Calculated properties

Sc2SeS2 [Fdd2] was studied in DFT (PBEsol), where its maximum zone-centre phonon frequency ω$_{max}$ of the modelled cell equals 341.6 cm⁻¹, its mixing energy relative to Sc$_2$S$_3$ and Sc$_2$Se$_3$ in the Fddd structure equals 6.438 meV atom⁻¹ and its harmonic mean of the directional hole effective masses equals 0.376 m0.